Simulation summary

r2SCAN on HSE06 geometries predicts that the carbon-yttrium pair (CAl–YAl) in corundum (alumina) (charge +2, spin 1/2, about C1 symmetry, nucleus: Al with 6 O at 1.81 to 2.01 Å, 2.01 Å from the atom with the most spin) has a ²⁷Al nuclear quadrupole coupling constant (NQCC) of -7.29 MHz and a N↑ − N↓ in the atom's Voronoi cell of -0.005 electrons. PBEsol on HSE06 geometries predicts that Hf on Al's site next to Mg on Al's site in wurtzite AlN [P63mc] (charge +1, spin 1/2, about Cs symmetry, nucleus: Al with 4 N at 1.89 to 1.90 Å, 2.85 Å from the atom with the most spin) has a ²⁷Al nuclear quadrupole coupling constant (NQCC) of 1.61 MHz and a N↑ − N↓ in the atom's Voronoi cell of -0.003 electrons. PBEsol on HSE06 geometries gives the aluminum-lanthanum pair (AlHf–LaZr) in HfZrO4 (HZO) [Pc, no. 7] (polar orthorhombic phase, Hf and Zr in alternate (001) planes, charge -1, spin 1/2, about C1 symmetry, nucleus: Al with 5 O at 1.84 to 1.98 Å, part of the defect, 1.87 Å from the atom with the most spin) (remark: this charge is never the stable one) a ²⁷Al nuclear quadrupole coupling constant (NQCC) of 3.17 MHz and a N↑ − N↓ in the atom's Voronoi cell of -0.003 electrons.